According to DFT-HSE06, ordered Mg0.8Zn0.2O (#139) has a calculated E_gap of 4.65 eV. According to HSE06+D3, Cs2LiAlAs2 (#72) has a calculated E_gap of 2.09 eV. According to DFT-HSE06, AlB3C3 (#167) has a calculated E_gap of 1.24 eV. At the DFT-HSE06 level, MnTaO2N (Cc) shows a calculated E_gap of 2.75 eV. At the DFT-HSE06 level, Cd3In3As2PSe3 (#25) shows a calculated E_gap of 0.88 eV. According to DFT-HSE06, wurtzite MgS (P63mc) has a calculated E_gap of 4.57 eV. At the DFT-HSE06 level, LiY2I3 (#139) shows a calculated E_gap of 1.05 eV. At the DFT-HSE06 level, scheelite-type thallium perrhenate shows a calculated E_gap of 4.64 eV. According to DFT-HSE06, antiperovskite Ca3SnO (Pm-3m) has a calculated E_gap of 0.37 eV. According to DFT-HSE06, Ag2ScS2Cl (#164) has a calculated E_gap of 1.59 eV. According to DFT-HSE06, NbGe (#198) has a calculated E_gap of 0.00 eV. According to DFT-HSE06, LiAgZnGeO4 (Pc) has a calculated E_gap of 2.64 eV. According to DFT-HSE06, SnPBr (#88) has a calculated E_gap of 1.55 eV. At the r2SCAN+rVV10 level, Ta2BSe2 (#166) shows a calculated E_gap of 0.00 eV. At the DFT-HSE06 level, BeSnO3 (R-3c) shows a calculated E_gap of 4.45 eV. According to DFT-HSE06, Rb2GeCl4 (#18) has a calculated E_gap of 4.18 eV.